1. Ru deposition on an Ru(10-11) substrate by thermal ALD with sequential exposures to Ru(MeNC(Me)NMe)2(CO)2 and Si2H6, doses: 10 Pa for 2 s then 100 Pa for 10 s, with 5 s purges, Me-amd: N,N'-dimethylacetamidinate: a mean-field microkinetic model on rev-vdW-DF2 (worse than guessing on published processes) (remark: this model missed its lab check; the precursor already loosens a ligand as it lands; the model has no sink for the precursor's carbon, so any that stays limits growth; no growth of Ru, with solid Si3N4 favoured; that may be false, as this functional puts deposition too far uphill) net Ru deposition per ALD cycle at 100 °C 0.0086 atoms/nm²